DFT results

With RPBE//rev-vdW-DF2, we obtain for the reaction Ru(C2H5)Cp(CO)2* → Ru(C2H4)Cp(CO)2* + H* on Ru(0001) precovered with 10.1 O per nm² (A = 1.59 nm²) (remark: it binds differently on the clean surface; the top lies below the separated reactants or products) a coverage-induced shift of the transition-state energy from its clean-surface value, both relative to the gas phase of 0.23 eV. Calculations on the reaction Mo(C6H6)2* → Mo(cyclo[CCHCHCHCHCH])(C6H6)* + H* on Mo(110) precovered with 9.1 NH per nm² (A = 1.75 nm²) with rev-vdW-DF2 (remark: this method missed its lab check on clean surfaces' barriers; the barrier may be too high, as the path starts above the reactants' lowest state; the layer rearranges into a higher form than its reference, and a lower one may exist) yield a coverage-induced shift of the transition-state energy from its clean-surface value, both relative to the gas phase of 0.92 eV. Calculations on the surface reaction CH3OH_ads → CH2OH_ads + H_ads on Rh(111) with 3.0 × 10¹⁴ cm⁻² of preadsorbed CH2CHCH2 (A = 1.01 nm²) with rev-vdW-DF2 (remark: this method missed its lab check on clean surfaces' barriers; it binds differently on the clean surface) yield a coverage-induced shift of the transition-state energy from its clean-surface value, both relative to the gas phase of 0.20 eV.